Computed values

| compound | symmetry | theory | mean atomic volume [Å³/atom] |
|---|---|---|---|
| CeRbP2S6 | P2_1/c | r2SCAN+rVV10 | 24.7 |
| V2Ni3Rh4 | C2/m | DFT-r2SCAN | 12.5 |